DFT results

Calculations on a Mg-for-In substitution in indium monoarsenide (dopant: Mg, 25%) with PBE0 yield a calculated largest eigenvalue gap in the neighborhood of the Fermi level of 0.720 eV and a calculated occupied-unoccupied gap of 0.000 eV. Experiment gives undoped InAs (zincblende, F-43m) a band gap of 0.35 eV (300 K).

Calculations on a neutral vacant Bi site in BiTaS$_4$ (space group Cm) (36-atom supercell) with LDA yield a N(E) within ~0.4 eV of E$_F$ of 0.283 states/eV per atom.